DFT results

[PBEsol] Al5In3P2As2Sb4 [Cm, #8]: hole effective mass m_h* harmonically averaged over directions = 0.183 m_e, In4PAsSb2–Al4PAsSb2 mixing energy (Pm endmembers as reference) = 19.39 meV per atom
[PBE] hafnium zirconium titanium oxide (Hf6ZrTiO16) [Amm2, #38] (remark: doubtful): hole effective mass m_h* harmonically averaged over directions = 1.650 m_e
[PBEsol] GeSiO4 [Pmn21, #31]: hole effective mass m_h* harmonically averaged over directions = 1.263 m_e
[PBEsol] GeSiSO3 [P1, #1] (remark: doubtful): hole effective mass m_h* harmonically averaged over directions = 3.087 m_e